First-principles data

compound, space group, method, remark, result
CsNa2LaCl6, R3, r2SCAN+rVV10, -, quadrupole coupling size (La) 6.88 MHz; highest NQR line (La) 1.47 MHz
La3Ir7Zn2, R-3m, r2SCAN, -, interband ε2 (3 eV) 14; interband ε2 (5 eV) 8.5
CaLaGa, P6_3/mmc, r2SCAN, -, mean Bader basin volume (Ca) 16.8 Å³; mean Bader basin volume (La) 28.1 Å³; mean Bader basin volume (Ga) 41.6 Å³
Co5InAl4, P4/mmm, r2SCAN, -, resistivity times mean free path along worst axis 27.7 ×10⁻¹⁶ Ω m²
V5FeIr4, P4/mmm, r2SCAN, -, mean Bader charge (V) 1.12 e; mean Bader charge (Fe) -0.73 e; mean Bader charge (Ir) -1.22 e
Ba2Au6Si3, P-62m, r2SCAN, -, permittivity at 633 nm (ε1) -2.7; permittivity at 633 nm (ε2) 14
La5ZnSi2, I4/mcm, r2SCAN, "metallic, and in good metals electrons carry most of the heat", bulk over shear modulus 2.17; longitudinal sound speed 3.47 km/s; transverse sound speed 1.86 km/s; mean sound speed 2.07 km/s; Debye temperature 201 K; minimum lattice thermal conductivity 0.42 W/(m K)
LaYPd4Sn2, R-3m, r2SCAN, -, interband ε2 (3 eV) 7.8; interband ε2 (5 eV) 8.2